DFT results

GeSnTe4 (Cmc21); BEEF-vdW; D(E) averaged from about 0.4 eV below to about 0.4 eV above E_F 0.399 states/eV per atom
CuPtCo2O4 (P2/c), at 6 GPa; r2SCAN (remark: doubtful: two programs disagree under PBEsol); D(E) averaged from about 0.4 eV below to about 0.4 eV above E_F 0.252 states/eV per atom
tetragonal Ni4Pt (I4/mmm), AFM, alternating (100) planes; PBEsol (remark: doubtful: a label or description may not fit the structure that was computed); D(E) averaged from about 0.4 eV below to about 0.4 eV above E_F 1.802 states/eV per atom; maximum atom-resolved spin moment 0.573 μB; relative energy E_rel (FM-initialized state taken as zero) 22.26 meV per Ni atom
trigonal PtSe4Ti (P-3m1), fixed TiPtS4 cell; optB88-vdW; D(E) averaged from about 0.4 eV below to about 0.4 eV above E_F 0.306 states/eV per atom
tetragonal Fe2GaNi12Sn (I4/mmm); r2SCAN; D(E) averaged from about 0.4 eV below to about 0.4 eV above E_F 0.562 states/eV per atom; electron spin polarization in an energy window around E_F -47.41 %; maximum atom-resolved spin moment 3.163 μB
rhombohedral Cu2Rh7Sr3 (R-3m), under an applied pressure of 2.5 GPa; BEEF-vdW; D(E) averaged from about 0.4 eV below to about 0.4 eV above E_F 1.136 states/eV per atom
trigonal Mn3Pb3Se5Te (P3m1); PBEsol; D(E) averaged from about 0.4 eV below to about 0.4 eV above E_F 0.267 states/eV per atom; electron spin polarization in an energy window around E_F -12.21 %; maximum atom-resolved spin moment 4.253 μB
hexagonal CrMoN4W2 (P-6); r2SCAN (remark: doubtful); D(E) averaged from about 0.4 eV below to about 0.4 eV above E_F 0.436 states/eV per atom; electron spin polarization in an energy window around E_F 33.71 %; maximum atom-resolved spin moment 1.908 μB; energy relative to the ordered P-6m2 structure -31.82 meV per atom
trigonal F9NiTi2 (P-3m1); WC; D(E) averaged from about 0.4 eV below to about 0.4 eV above E_F 0.687 states/eV per atom; electron spin polarization in an energy window around E_F 3.74 %; maximum atom-resolved spin moment 1.494 μB
trigonal BaCuO6Te (P-31c); MS-PBEl; D(E) averaged from about 0.4 eV below to about 0.4 eV above E_F 0.453 states/eV per atom
monoclinic CoFe2Mn3 (P2/m); HSE12s; D(E) averaged from about 0.4 eV below to about 0.4 eV above E_F 0.321 states/eV per atom; maximum atom-resolved spin moment 3.887 μB
orthorhombic AuCaGa (Pnma); PBEsol; D(E) averaged from about 0.4 eV below to about 0.4 eV above E_F 0.484 states/eV per atom